## InAl5PAs5 (space group #25)
r2SCAN results
formation energy: -0.59 eV per atom

## SrAl2S4 (space group #97), at the lattice parameters of BaAl2S4
HSE12s results
theoretical band gap: 4.70 eV

## Ca3PbSe4 (space group #139)
WC results
mean electron effective mass: 0.16 electron masses

## Mg3Y3PtAgAl (space group #174)
LDA results
remark: doubtful: it includes the strain energy of another functional's geometry
formation energy: -0.54 eV per atom

## Ca2CdSb2 (space group Cmc21)
LDA results
theoretical band gap: 0.31 eV

## ordered Sn0.25Ge0.75 (space group #122)
GFN1-xTB (tight binding) results
volume: 26.0 Å³ per atom

## NbV3Mo2Si2 (space group #25)
PBEsol results
density of states within about 0.2 eV of the Fermi level: 0.683 states/eV per atom

## ZrCo6Sn4Si2 (space group #187)
PET-OMat-S (machine-learned potential) results
formation energy: -0.20 eV per atom